First-principles data

MACE-MPA-0 (machine-learned potential) run on Ti3W3Al2C4 (P3m1, #156), -0.8% uniaxial strain along [0001] finished: E_strained − E_unstrained = 0.854 meV per atom, uniaxial normal stress (compression negative) = -2.779 GPa
MACE-MPA-0 (machine-learned potential) run on Ba2SrTi3O9 (Amm2, #38), -4.5% biaxial strain in the (010) plane, other dimensions held finished: E_strained − E_unstrained = 64.66 meV per atom, direction-averaged in-plane stress σip (positive for tension) = -20.13 GPa
PET-OMat-S (machine-learned potential) run on Cu2AuGaSe4 (I-42m, #121), -1% biaxial strain in the (100) plane finished: E_strained − E_unstrained = 0.443 meV per atom, direction-averaged in-plane stress σip (positive for tension) = -0.334 GPa
CHGNet 0.3.0 (machine-learned potential) run on CsNpCuS3 (Cmcm, #63), +3% uniaxial strain along [010], other dimensions held finished: E_strained − E_unstrained = 1.865 meV per atom, uniaxial normal stress (compression negative) = 0.782 GPa